Within DFT-r2SCAN, near-interface O interstitial in HfO2/Ge(001) (0.5 Å into the Ge from interface 1, the upper (001) face of Ge against HfO2, bonded to 2 Ge at charge +2, bonded to 1 Ge + 1 Hf at charge -2) (remark: one site in one model; one charge is only metastable; includes a wider rearrangement of the stack; the defect moves or rebonds away from this site; not converged with the cell's size; its depth differs with its charge; the same calculation in HSE06 missed its lab check) is found to have an Et − Ev (0/-1), Ge of 1.34 eV and an Et − Ev (0/-2), Ge of 0.72 eV.
near-interface H interstitial in GeO2/Ge(111) (5.8 Å into the amorphous GeO2 from interface 1, bonded to 1 O at charge +1, bonded to 1 O at charge -1) was studied in DFT-HSE06 (remark: one site in one model; a metastable level; includes a wider rearrangement of the stack; the H stays a proton, with its electrons on the stack's own atoms; this method missed its lab check), where its Et − Ev (0/-1), Ge equals 0.38 eV, its trap level depth Ec − Et for the 0/-1 transition, relative to Ec of germanium equals 0.29 eV, its 0/-1 trap level above the valence band edge of amorphous GeO2 equals 3.84 eV and its E_CBM(a-GeO2) − ε(0/-1) equals 1.34 eV.
Within DFT-r2SCAN, near-interface O interstitial in Al2O3/Ge(001) (0.6 Å into the Ge from interface 2, the lower (001) face of Ge against Al2O3, bonded to 2 Ge at charge 0, bonded to 1 Al + 2 Ge at charge -2) (remark: one site in one model; one charge is only metastable; not converged with the cell's size; the same calculation in HSE06 missed its lab check) is found to have an Et − Ev (0/-2), Ge of 0.48 eV.